DFT results

We ran HISS on Sn3TiSr(11-20) surface (P6_3/mmc) (3.5 Å slab) (remark: doubtful: it includes the strain energy of another functional's geometry) and found that its surface energy is 1.1 J/m². We ran PET-OMAD-S (machine-learned potential) on the (001) surface of Na3LiWO5 (P-1) (14.1 Å film) and found that its surface energy is 0.6 J/m². When PtIrZr4(101) surface (P4/mcc) (4.2 Å slab) is calculated with DFT-r2SCAN, the surface energy is 1.8 J/m². We ran PET-MAD-S 1.6 (machine-learned potential) on La2NSeF(110) surface (C2/m) (3.8 Å slab) (remark: doubtful: the cells may differ in a second way, such as a distortion that only some of them made, so their differences needn't come from the stated change) and found that its surface energy is 0.9 J/m². When Pd8Rh(110) surface (I4/mmm) (11.6 Å slab) is calculated with HSEsol (remark: doubtful: it includes the strain energy of another functional's geometry), the surface energy is 1.7 J/m². We ran DFT-HSE06 on Na3BrI2(010) surface (Immm) (9.4 Å slab) and found that its surface energy is 0.1 J/m². We ran optPBE-vdW on Co2Rh(100) surface (P4/nmm) (3.9 Å slab) (remark: doubtful: it includes the strain energy of another functional's geometry) and found that its surface energy is 2.4 J/m². We ran MACE-MPA-0 (machine-learned potential) on In6Zr5Hf(001) surface (Immm) (13.2 Å slab) and found that its surface energy is 1.2 J/m². We ran DFT-PBEsol on the (110) surface of TaTcIrAl (F-43m) (8.7 Å film) and found that its surface energy is 2.9 J/m². When AlNbTi(11-20) surface (P6_3/mmc) (9.2 Å slab) is calculated with DFT-PBEsol, the surface energy is 2.3 J/m². We ran r2SCAN+SOC on the (10-10) surface of Zr6CuAs2 (P-62m) (12.8 Å film) (remark: doubtful: it includes the strain energy of another functional's geometry) and found that its surface energy is 1.7 J/m². We ran DFT-r2SCAN on Os2NpSi2(100) surface (I4/mmm) (6.2 Å slab) (remark: doubtful: the cell isn't fully relaxed) and found that its surface energy is 2.5 J/m².